First-principles data

## otherwise adsorbate-free Si(001)-(2×1) capped by one monolayer of Ge, reaction SiHCl* → SiH* + Cl* (decomposition of an adsorbed fragment; the group's Cl moves to a surface Ge atom that is three or more bonds from its site) bridging neighbouring atoms of two dimers in one row (Ge and Ge), in-plane supercell area 2.36 nm²
HSE06-D3(BJ)//r²SCAN+rVV10 results
remark: r2SCAN+rVV10 missed its lab check on barriers; the reference surface relaxed to a lower form
activation barrier: 1.05 eV

## otherwise H-passivated Ge(110) surface, reaction SnCl3* + H* → SnCl2* + HCl(g) (elimination from an adsorbed fragment; the group's Cl leaves with the other site's H) at two bonded surface atoms (Ge-SnCl3 and Ge-H), in-plane supercell area 1.36 nm²
HSE06-D3(BJ)//r²SCAN+rVV10 with a ωB97M-V cluster correction results
remark: not checked against measurements; no saddle was found; the path's product lies well above the lowest
activation barrier: 2.18 eV